DFT results

When BaSrCu2Zn2 (P-3m1, no. 164) is calculated with PBEsol, the mean atomic volume is 24 Å3/atom.